With r2SCAN meta-GGA, we obtain for potassium europium double molybdate [P-1, triclinic] a mean phonon frequency (K) of 136 cm-1, a mean phonon frequency (Eu) of 124 cm-1, a mean phonon frequency (Mo) of 282 cm-1 and a mean phonon frequency (O) of 431 cm-1.
Calculations on Ba3CrNb2O9 [P-3m1] with r2SCAN+U yield a mean phonon frequency (Ba) of 114 cm-1, a mean phonon frequency (Cr) of 286 cm-1, a mean phonon frequency (Nb) of 244 cm-1 and a mean phonon frequency (O) of 391 cm-1.
Calculations on W3MoSe6S2 [P3m1, trigonal] with r2SCAN+rVV10 yield a mean phonon frequency (W) of 168 cm-1, a mean phonon frequency (Mo) of 238 cm-1, a mean phonon frequency (Se) of 201 cm-1 and a mean phonon frequency (S) of 324 cm-1.
With r2SCAN meta-GGA, we obtain for KLiZnO2 [C2/m, monoclinic] a mean phonon frequency (K) of 135 cm-1, a mean phonon frequency (Li) of 471 cm-1, a mean phonon frequency (Zn) of 187 cm-1 and a mean phonon frequency (O) of 371 cm-1.